GaN (P63mc) with Sn on 6.25% of the N sites (2.7×10²¹ cm⁻³), periodic array of neutral dopants, at the undoped r2SCAN lattice, no spin-orbit coupling by HSE06 on r2SCAN geometries (remark: not checked against measurements) -> share of the conduction band edge on Sn 0.8 %, spin splitting of the conduction band edge (minority minus majority) 0.026 eV